Calculated properties

1. TlIn3Cu2Cl4Br4 in Amm2: PET-OMAD-S (machine-learned potential) (remark: doubtful: the cell and its end members may not have kept one structure) mixing enthalpy with respect to I4/mmm Tl2CuCl2Br2 and I4/mmm In2CuCl2Br2 -1.417 meV per atom